According to a mean-field microkinetic model on RPBE//rev-vdW-DF2 (worse than guessing on published processes), Mo thermal ALD on Mo(110) with MoF5 as the precursor and B2H6 as the co-reactant (doses: 10 Pa for 2 s then 100 Pa for 10 s, with 5 s purges) (remark: this model missed its lab check; no growth of Mo, with solid MoB2 favoured; that may be false, as this functional puts deposition too far uphill) has a net Mo loading per cycle at T = 100 °C of 0.00 atoms/nm².